Simulation summary

- Al₂GeSe in Pmc2₁, no. 26: HSE06 Nv*K* for holes (HSE06) 4.9, HSE06 hole effective mass along the lightest direction 0.16 mₑ, mh* in the heaviest direction (HSE06) 5.45 mₑ, minimum vertical separation between the two highest valence bands near the VBM (HSE06) 0.21 eV, assured HSE06 complexity factor for holes 4.9, assured HSE06 hole DOS effective mass 1.19 mₑ